Computed values

WAu4 intermetallic [I4/m, No. 87]; r2SCAN (remark: doubtful: the average over energy may be far from the value at the Fermi level itself, and can even change the other way); density of states within about 0.2 eV of the Fermi level: 0.898 states/eV per atom
IrCu4Ag intermetallic [P3m1, No. 156], under uniaxial strain of +3% in the [11-20] direction, other dimensions fixed; HSE06 (remark: doubtful: the average over energy may be far from the value at the Fermi level itself, and can even change the other way); density of states within about 0.2 eV of the Fermi level: 0.391 states/eV per atom
Ti3SnO (titanium tin oxide) [Pm-3m, No. 221]; rVV10+SOC; density of states within about 0.2 eV of the Fermi level: 1.235 states/eV per atom; largest spin moment on one atom: 0.481 μB; largest orbital moment on one atom, in size: 0.011 μB
TiTaNbMo6 [P312]; SCAN; density of states within about 0.2 eV of the Fermi level: 0.678 states/eV per atom
CaPdAgSn2 intermetallic [I-4m2, No. 119]; HSE06; density of states within about 0.2 eV of the Fermi level: 0.375 states/eV per atom
Nb5MoSn2 intermetallic [P-4m2, No. 115]; WC; density of states within about 0.2 eV of the Fermi level: 1.173 states/eV per atom
Ru9Pt intermetallic [P-6m2, No. 187]; WC; density of states within about 0.2 eV of the Fermi level: 0.884 states/eV per atom
K2Cd [P6/mmm], on the lattice of K2Ag; SCAN+rVV10 (remark: doubtful); density of states within about 0.2 eV of the Fermi level: 0.772 states/eV per atom; mean Fermi velocity: 4.886 10⁵ m/s
CoNiSn [F-43m]; MS-PBEl (remark: not the ground state); density of states within about 0.2 eV of the Fermi level: 2.105 states/eV per atom; mean Fermi velocity: 1.568 10⁵ m/s; spin polarisation near the Fermi level: -79.40 %; largest spin moment on one atom: 1.821 μB
CoNi5 intermetallic [Amm2, No. 38]; r2SCAN; density of states within about 0.2 eV of the Fermi level: 1.304 states/eV per atom; spin polarisation near the Fermi level: -78.27 %; largest spin moment on one atom: 2.052 μB
A15 V3Ge [Pm-3n]; HSE06; density of states within about 0.2 eV of the Fermi level: 0.997 states/eV per atom
Cu4Ga intermetallic [I-42m, No. 121]; PBEsol; density of states within about 0.2 eV of the Fermi level: 0.379 states/eV per atom